tetragonal Ag₂CdGeSe₄ (I-4, no. 82) | HSE | net magnetization 0.00 μB per atom
orthorhombic Ca₇PbMg₂₄O₃₂ (Fmmm, no. 69) | r2SCAN0 | net magnetization 0.00 μB per atom
tetragonal CaMg₈Hg₇Zn₁₆S₃₂ (P-42m, no. 111) | r2SCANh | net magnetization 0.00 μB per atom
monoclinic Cs₁₂Hg₁₁SnSb₁₂Se₃₆ (Cm, no. 8) | HSEsol | net magnetization 0.00 μB per atom
VMoO5 (P4/n) | r2SCAN+U+rVV10 | net magnetization 0.00 μB per atom
cubic Mg₃TiNi₂ (Fd-3m, no. 227) | r²SCAN | net magnetization 0.00 μB per atom
hexagonal ErPd₃Zn₂ (P6₃/mmc, no. 194) | r²SCAN (remark: 4f moments left out) | net magnetization 0.00 μB per atom
hexagonal Sc₂CSe (P6₃/mmc, no. 194) | HSE | net magnetization 0.00 μB per atom